NV⁻ in diamond with side Ge at (+2, +2, +2)% strain was studied in VASP (PBE, k-mesh), where its ZPL energy equals 1.587 eV, its electron–phonon coupling strength (Huang–Rhys factor S) equals 3.28 and its Stark dipole (z component) equals 1.77 D.

Within ΔSCF with r2SCAN (spin-purified singlet), h-BN strained by (+1, 0)% with C replacing B at (-1,0) and (1,2) and N at (0,1) and (1,1), O replacing N at (-1,1) and Be replacing B at (-1,1) is found to have a ZPL energy of 2.549 eV.

3C-SiC:NV⁻ (cap Ge/Ge/Ge, strain ε = (−2%, −2%, +1.5%)) was studied in ΔSCF r2SCAN, where its ZPL energy equals 1.151 eV.

the NV⁻ center in 3C-SiC under (+2, +2, −2)% strain was studied in ΔSCF r2SCAN, where its ZPL energy equals 0.7711 eV.